DFT results

r2SCAN+DMFT at 600 K with no U on the anions and a fixed double counting, paramagnetic, from the conductivity under 0.5 eV gives tetragonal CuFe4AlS8 (space group P-4) an effective plasma frequency ωp from the DMFT optical spectral weight below 0.5 eV of 3.03 eV.
r2SCAN+DMFT at 600 K with no U on the anions, paramagnetic, from the conductivity under 0.5 eV gives monoclinic ScTi2N3 (space group C2/m) an effective plasma frequency ωp from the DMFT optical spectral weight below 0.5 eV of 5.93 eV.
r2SCAN+DMFT at 600 K with no U on the anions and a fixed double counting, paramagnetic, from the conductivity under 0.5 eV predicts that tetragonal NaCoAs (space group P4/nmm) (double counting: fixed, bands: r2scan, kelvin: 600, wavelength: 5000) has an effective plasma frequency ωp from the DMFT optical spectral weight below 0.5 eV of 3.45 eV.
r2SCAN+DMFT at 600 K with no U on the anions, paramagnetic, from the conductivity under 0.5 eV gives hexagonal MgV2N3 (space group P63/mcm) (double counting: following, bands: r2scan, kelvin: 600, wavelength: 5000) an effective plasma frequency ωp from the DMFT optical spectral weight below 0.5 eV of 2.46 eV.
r2SCAN+DMFT at 600 K with no U on the anions, paramagnetic, from the conductivity under 0.5 eV gives YTiO3 (space group Pnma) (double counting: following, bands: r2scan, kelvin: 600, wavelength: 633) (remark: as a metal, which may be false) an effective plasma frequency ωp from the DMFT optical spectral weight below 0.5 eV of 0.46 eV.
r2SCAN+DMFT at 600 K with a fixed double counting, paramagnetic, from the conductivity under 0.5 eV predicts that MnFeSi2 (space group Fm-3m) has an effective plasma frequency ωp from the DMFT optical spectral weight below 0.5 eV of 5.01 eV.
r2SCAN+DMFT at 600 K with no U on the anions and a fixed double counting, paramagnetic, from the conductivity under 0.5 eV gives rhombohedral LiMn2Te3 (space group R3m) (double counting: fixed, bands: r2scan, kelvin: 600, wavelength: 5000) an effective plasma frequency ωp from the DMFT optical spectral weight below 0.5 eV of 2.06 eV.
r2SCAN+DMFT at 600 K with a fixed double counting, paramagnetic, from the conductivity under 0.5 eV predicts that tetragonal manganese silicide (space group P4/mmm) (double counting: fixed, bands: r2scan, kelvin: 600, wavelength: 5000) has an effective plasma frequency ωp from the DMFT optical spectral weight below 0.5 eV of 5.72 eV.
r2SCAN+DMFT at 600 K with a fixed double counting, paramagnetic, from the conductivity under 0.5 eV predicts that rhombohedral ordered MnFe2Ge0.25Si0.75 (space group R-3m) has an effective plasma frequency ωp from the DMFT optical spectral weight below 0.5 eV of 2.76 eV.
r2SCAN+DMFT at 600 K with no U on the anions, paramagnetic, from the conductivity under 0.5 eV predicts that monoclinic HfTi3N5 (space group C2/m) (double counting: following, bands: r2scan, kelvin: 600, wavelength: 5000) has an effective plasma frequency ωp from the DMFT optical spectral weight below 0.5 eV of 2.77 eV.
r2SCAN+DMFT at 600 K with a fixed double counting, paramagnetic, from the conductivity under 0.5 eV predicts that DyFeB4 (space group P2/m) has an effective plasma frequency ωp from the DMFT optical spectral weight below 0.5 eV of 3.29 eV.
r2SCAN+DMFT at 600 K with a fixed double counting, paramagnetic, from the conductivity under 0.5 eV predicts that tetragonal FeAl2Si (space group P42/mnm) (double counting: fixed, bands: r2scan, kelvin: 600, wavelength: 5000) has an effective plasma frequency ωp from the DMFT optical spectral weight below 0.5 eV of 3.49 eV.